Calculated properties

1. WZ Al0.86B0.14N(0001) between (0001)-oriented titanium plates with no voltage across them, 8 cation planes thick, ordered alloy with zigzag chains of the rarer cation, hcp Ti strained to fit the film, single domain, at the interface that the polarization points away from: r²SCAN+rVV10 (remark: not checked against measurements; an electrode reconstructed; an interface reacted) number of contacts from film N to electrode Ti, normalized by interface area 41.3 per nm², closest N(film)···Ti(electrode) contact 2.03 Å, avg. contact length, film N to electrode Ti 2.23 Å, number of contacts from film Al to electrode Ti, normalized by interface area 32.3 per nm², closest Al(film)···Ti(electrode) contact 2.59 Å, avg. contact length, film Al to electrode Ti 2.75 Å